At the DFT-r2SCAN level, the LaY₂ScO₆(010) surface (No. 8) (film thickness 5.6 Å) shows a surface energy of 1.3 J/m2.
According to DFT-HSE06, the CaMgIn(100) surface (No. 62) (film thickness 7.7 Å) has a calculated band gap of 0.0 eV.